DFT results

| formula | symmetry | method | elastic constant (C44) [GPa] | elastic constant (C55) [GPa] | elastic constant (C66) [GPa] |
|---|---|---|---|---|---|
| Mn$_{6}$CoRu | Cmmm | r2SCAN | 74.5 | 126 | 123 |